DFT results

Compound  Symmetry  Theory  Wavelength at the reflectance minimum [nm]  Reflectance at the dip [%]
intermetallic NbNi₃Al₂  P4/mmm  r²SCAN  610  39
calcium indium germanide (Ca₄In₃Ge)  P4/mmm  r²SCAN  460  49
SrY2S3  Immm  r²SCAN  440  4
intermetallic YGa₂  Imma  r²SCAN  670  50
intermetallic Rh₂VAl  I4/mmm  r²SCAN  740  51
intermetallic ScTaFe₂  Fm-3m  r²SCAN  570  51
cesium mercury tin bromide (Cs₂Hg₂SnBr₄)  I4/mmm  r2SCAN+rVV10  610  15
La2Cu3InAl4  P-4m2  r²SCAN  700  49
intermetallic Mg₄Ni  I4/m  r²SCAN  700  65
lanthanum nickel antimonide (LaNiSb)  P6₃mc  r²SCAN  470  33
cesium copper iridium oxide (Cs₂Cu₂IrO₆)  R-3m  r2SCAN+U  590  30
ordered SrSn₁.₅Ge₀.₅  Imm2  r²SCAN  690  39
intermetallic Mg₃Bi  I4/mmm  r²SCAN  420  63
intermetallic Ta₈Nb₃  C2/m  r²SCAN  560  39
Hf2ZrPd3  P4/mmm  r²SCAN  400  23
intermetallic YMg₄Ag₂  Cmmm  r²SCAN  480  67
ordered NiGa₀.₂Al₀.₈  P4/mmm  r²SCAN  620  31
HfZrRh2  Cmcm  r²SCAN  440  41
intermetallic Ti₃TaRu₂  P4/mmm  r²SCAN  490  54
intermetallic MgTiNiIr  F-43m  r²SCAN  530  45
intermetallic Ta₂Ni₃Ir₃  Pmmm  r²SCAN  400  57
intermetallic TbCu₄Au  F-43m  r²SCAN  740  38
mitrofanovite Pt₃Te₄  -  r2SCAN+rVV10  700  63
indium hafnium telluride (InHfTe₂)  P-3m1  r2SCAN+rVV10  540  29
LaMg8Ag4  I4/mmm  r²SCAN  450  58
YPd5Ga2  I4/mmm  r²SCAN  540  47
intermetallic LaNiAl₆  P4/mmm  r²SCAN  610  55
intermetallic ZnGa₆Sn  P-1  r²SCAN  630  77
Ca2Ag3Al  Fmmm  r²SCAN  730  64
yttrium magnesium cobalt germanide (YMgCo₂Ge₂)  P-3m1  r²SCAN  400  31
intermetallic MgTi₄Rh₅  P4/mmm  r²SCAN  580  43
EuGe2-type calcium disilicide  -  r²SCAN  460  39